Simulation summary

Si, Co on a lattice site (CoSi), charge -2, spin 3/2, about Td symmetry, nucleus: Si with 4 Si at 2.35 to 2.36 Å, 5.94 Å from the atom with the most spin, mean of 12 alike by HSE06 hybrid DFT (remark: sensitive to the k-mesh) → site spin magnetisation (Voronoi-cell integration) 0.012 electrons, s-projected spin magnetization within the atom's PAW sphere 0.002 electrons, local p-channel spin population (PAW-sphere projection) 0.004 electrons
beta-Ga2O3 (C2/m), Ta on Ga's site, octahedral Ga site, charge +2, no free-carrier scattering, 1e20 defects/cm³ by PBEsol (partly with r2SCAN force constants) + T-matrix and Boltzmann transport (remark: the same calculation in r2SCAN missed its lab check on dopants that give free carriers; the longest shear waves are probably too slow) → ⟨τph-def⁻¹⟩ at 1 THz (mass difference only) 0.28 ns⁻¹
indium gallium oxide (amorphous, 1 In per 2 Ga), O atom (bonded to 1 In and 3 Ga; to 1 In and 2 Ga without the defect; 2.38 Å from the defect) at an O vacancy holding one H (charge -1; as H on metal; the missing O was bonded to 4 Ga; nearest metals Ga at 1.7 Å, Ga at 2.0 Å, Ga at 2.2 Å, Ga at 2.2 Å and Ga at 3.3 Å) by r2SCAN meta-GGA (remark: such values missed their lab check; a learned potential made the glass; it may ionize in a larger cell; metals trap two of the electrons, and in HSE06 such forms are almost never as stable as charge +1) → ¹⁷O QCC (C_Q) -3.00 MHz, EFG tensor asymmetry 0.41
HfO2 on (001)-oriented Si, O atom (bonded to 2 Si at 1.59 to 1.67 Å with an angle of 144°; 1.6 Å from the defect's centre; 0.2 Å into the Si from the interface) at a Si dangling bond (backed by two Si and one O) (charge +1; 1.1 Å into the Si from the interface) in a stack by HSE06 ΔSCF (remark: atoms' shifts narrowly missed their lab check; one small model of the interface; includes this model's interface dipole) → O 1s core-electron binding energy shift (ΔCEBE), zeroed at the interior average of the amorphous HfO2 film without the defect 1.36 eV
surface dissociation step AlHI2* + * → AlHI* + I* on Al/Sc-terminated Al3Sc(111) by harmonic transition-state theory on RPBE//rev-vdW-DF2 → log10 of the rate constant of the forward reaction in s⁻¹ at 200 °C 11.3, log10 of the rate constant of the forward reaction in s⁻¹ at 300 °C 11.5, log10 of the rate constant of the forward reaction in s⁻¹ at 400 °C 11.6, log10 of the reverse rate coefficient in s⁻¹ per surface site at 300 °C, for unit coverages of the reacting species 9.1, base-10 logarithm of the reactive sticking coefficient at 300 °C 0.0
N2 interstitial in amorphous InGaZnO4 with a low mass density of 4.75 g cm⁻³, charge 0, as an N2 molecule, with N bonded to no metal, and N bonded to Zn at 2.39 Å by r2SCAN meta-GGA (remark: a learned potential made the glass) → N–N bond length 1.092 Å, highest harmonic frequency from a partial Hessian of the defect atoms only 2428 1/cm, mean Bader charge on those nitrogen atoms 0.00 e
amorphous In-Ga-Zn oxide (In:Ga:Zn = 1:1:4), Ga atom (neighbours O at 1.79, 1.82 and 1.83 Å; H at 1.84 Å; nearest metal In at 3.15 Å; 1.84 Å from the defect) at an O vacancy holding one H (charge +1; as H on metal; the missing O was bonded to 2 Ga and 1 Zn; nearest metals Zn at 1.9 Å, Ga at 1.9 Å, Ga at 1.9 Å, Ga at 3.2 Å and Ga at 3.4 Å) by LAK ΔSCF on r2SCAN geometries (remark: not checked against measurements; a learned potential made the glass; without the cell's charged background, about 0.2 eV higher per unit of positive charge) → gallium 2p core-level binding energy minus its mean value in the film without defects 0.35 eV
gaseous ZrF(NMe2), name: (dimethylamido)fluorozirconium by ωB97M-V//ωB97X-D3(BJ) (remark: a ground state's spin is unsure) → energy change on structural relaxation of the cation after vertical ionization -0.22 eV, energy of the relaxed anion relative to the anion at the neutral geometry -0.06 eV
gas-phase reaction InMe2(NHEt) → InHMe2 + HN=CHMe by transition-state theory on PBE0-D3(BJ) (remark: not checked against measurements) → log10 of the HPL rate constant k∞ in s⁻¹ at 200 °C -1.4, log10 of the HPL rate constant k∞ in s⁻¹ at 300 °C 1.1, log10 of the HPL rate constant k∞ in s⁻¹ at 400 °C 2.9
cubic CaF2 (Fm-3m), fluorite structure, (001)[100] shear, other stress components relaxed by GGA-PBEsol → Cauchy shear stress τ under 21% shear deformation 6.75 GPa
indium gallium oxide (amorphous, 1 In per 1 Ga), O atom (bonded to 3 Ga; 3.03 Å from the defect) at an O vacancy holding one H (charge -1; as H on metal; the missing O was bonded to 3 In and 1 Ga; nearest metals Ga at 1.7 Å, In at 1.8 Å, In at 2.5 Å, Ga at 3.6 Å and Ga at 3.7 Å) by LAK on r2SCAN geometries (remark: such values missed their lab check; a learned potential made the glass; metals trap two of the electrons, and in HSE06 such forms are almost never as stable as charge +1) → ¹⁷O QCC (C_Q) 5.20 MHz
the reaction Al(CH3)2(Cp)* → Al(CH3)2* + (Cp)* on Al/Ni-terminated NiAl(110) by optB88-vdW//rev-vdW-DF2 (remark: the same calculation in rev-vdW-DF2 missed its lab check; no saddle was found on the path) → energy barrier of the proposed pathway from the adsorbed reactant 0.01 eV, barrier along the proposed path, relative to the gas-phase reactant -1.10 eV
copper (111) surface with adsorbed NH, A = 0.9 nm² by rev-vdW-DF2 (remark: the surface itself rearranges) → E_form per adsorbate (mean, 6.7 nm⁻², reference states NH3(g), H2(g)) 0.87 eV, E_form per adsorbate (mean, 8.9 nm⁻², reference states NH3(g), H2(g)) 1.07 eV
monoclinic (P21/c) Hf0.5Zr0.5O2 with La on 6.25% of the cation sites, compensating vacancies on 1.56% of the O sites and uncompensated vacancies on 1.56% of the O sites, stress-free, one quasi-random Hf15Zr15La2O62 cell by HSE06 hybrid DFT (remark: not checked against measurements) → calculated band-gap energy (counting any defect levels) 1.3 eV
hexagonal Cu3P, relaxed using the r2SCAN functional by LAK → Sharvin conductance per unit area through the (0001) plane 0.0938 ×10¹⁵ S/m², Sharvin conductance per unit area through the (10-10) plane 0.104 ×10¹⁵ S/m², Sharvin conductance per unit area through the (11-20) plane 0.106 ×10¹⁵ S/m², Sharvin conductance per unit area through the (10-11) plane 0.101 ×10¹⁵ S/m²
clean Si0.75Ge0.25(001)-(2×1) surface, pseudomorphically strained to Si (−1.0% strain), reaction Si2H6(g) → Si2H5* + H* (dissociative adsorption; Si2H5 goes to the Ge atom and H to the Si atom) at the two atoms of one dimer (bare Si and bare Ge), surface supercell of 2.36 nm² by transition-state theory on rev-vdW-DF2//r2SCAN+rVV10 (remark: r2SCAN+rVV10 missed its lab check on barriers; one random arrangement of the alloy) → log10 r (r in s⁻¹ per free site), from the gas phase at 1 Torr and 400 °C 2.3, log10 r (r in s⁻¹ per free site), from the gas phase at 1 Torr and 600 °C 2.0, log10 r (r in s⁻¹ per free site), from the gas phase at 1 Torr and 800 °C 1.9, log10 r (r in s⁻¹ per free site), from the gas phase at 1 Torr and 1000 °C 1.9, common logarithm of the rate constant in s⁻¹ for the adsorbed reactant to cross the barrier at 400 °C 9.0, common logarithm of the rate constant in s⁻¹ for the adsorbed reactant to cross the barrier at 600 °C 9.5
4H-SiC, vacancy–F defect pair (VSi–FC), 4H polytype, charge -2, spin 1/2, on the hexagonal site of Si and the quasi-cubic site of C, about C1 symmetry, nucleus: C with 3 Si at 1.83 to 1.84 Å, with the most spin by r2SCAN on HSE06 geometries (remark: in a test radical the isotropic part was over 25% off the all-electron value) → isotropic HFCC for ¹³C 166 MHz, b(¹³C) (where A∥ = a + 2b) 60.9 MHz
a-InGaZnO (In:Ga:Zn = 2:1:1), O atom (bonded to 3 Ga at 1.87 to 1.93 Å), defect-free quenched configuration #3 by LAK on r2SCAN geometries (remark: such values missed their lab check; a learned potential made the glass) → ¹⁷O QCC (C_Q) 3.92 MHz
the gas-phase reaction NH3 + cyclo[OSiH2OSiH2] → NH2SiH2OSiH2OH, second reactant: a molecular model of a siloxane ring of two Si; surface modeled: silica by transition-state theory with Eckart tunneling on r2SCAN-D4//ωB97X-D3(BJ) (remark: not checked against measurements) → base-10 logarithm of the limiting high-pressure rate constant k∞ in cm³ molecule⁻¹ s⁻¹ at 100 °C -17.7, base-10 logarithm of the limiting high-pressure rate constant k∞ in cm³ molecule⁻¹ s⁻¹ at 200 °C -16.7, base-10 logarithm of the limiting high-pressure rate constant k∞ in cm³ molecule⁻¹ s⁻¹ at 300 °C -16.0, base-10 logarithm of the limiting high-pressure rate constant k∞ in cm³ molecule⁻¹ s⁻¹ at 400 °C -15.5
180° ferroelectric domain wall lying in the (10-10) plane of wurtzite Al0.796Sc0.204N, IDB* zigzag wall, one random alloy configuration, 216-site supercell by r2SCAN+rVV10 → mean Al bond length in the bulk-like region of a domain 1.902 Å, mean Sc bond length in the bulk-like region of a domain 2.067 Å, mean Al bond length at the domain wall 1.895 Å, mean Sc bond length at the domain wall 2.088 Å
gaseous Mo(EtCp)2H2⁻, doublet, anion of: bis(ethylcyclopentadienyl)dihydridomolybdenum by ωB97X-D3(BJ) (remark: the ion is at best metastable) → vibrational zero-point energy 8.024 eV
gas-phase abstraction from SiF4 by atomic hydrogen to form SiF3 and HF by transition-state theory with Eckart tunneling on CCSD(T)//ωB97X-D3(BJ) (remark: this method's rates of abstraction were about tenfold off measurements) → base-10 logarithm of the limiting high-pressure rate constant k∞ in cm³ molecule⁻¹ s⁻¹ at 100 °C -37.4, base-10 logarithm of the limiting high-pressure rate constant k∞ in cm³ molecule⁻¹ s⁻¹ at 200 °C -31.5, base-10 logarithm of the limiting high-pressure rate constant k∞ in cm³ molecule⁻¹ s⁻¹ at 300 °C -27.7, base-10 logarithm of the limiting high-pressure rate constant k∞ in cm³ molecule⁻¹ s⁻¹ at 400 °C -24.9
SnO2 (P42/mnm) with Bi on 4.17% of the Sn sites (1.1×10²¹ cm⁻³), periodic array of neutral dopants, at the undoped r2SCAN lattice, no spin-orbit coupling by LAK on r2SCAN geometries (remark: not checked against measurements; its carriers are neither clearly free nor bound) → calculated mean energy of the in-gap dopant band (minority spin, VBM = 0) 2.11 eV, calculated low-energy edge of the spin-minority impurity band (IB) in the forbidden gap, measured from the VB top 1.62 eV, calculated upper limit of the minority-spin band of impurity gap states above the valence-band maximum (VBM) 2.24 eV, occupied fraction of the minority-spin impurity band in the gap 0.0 %, fraction of the minority-spin in-gap impurity band localized on Bi 30 %, in-gap IB weight on the NN atoms of Bi (minority spin, ↓) 43 %
a-SiO2 with a surface OH coverage of 4.1 per nm², reaction [C4H9O3P]H* + Hf(OtBu)4 → [C4H9O3P]Hf(OtBu)3* + tBuOH (Hf(OtBu)4 = tetrakis(tert-butoxo)hafnium) at a full inhibitor layer of butylphosphonic acid (bound by BuPO3H2 + OH* → PC4H10O3* + H2O; 3.4 per nm²), supercell area of 1.45 nm² by r2SCAN+rVV10 (remark: not checked against measurements; one patch of a glass that a learned potential made; the slab has a lower form; the top may be a constrained point on the way into the layer) → saddle-point energy relative to the isolated reactants -0.69 eV